DFT results

LiCaH3 (Pm-3m) by r²SCAN -> computed band gap 1.82 eV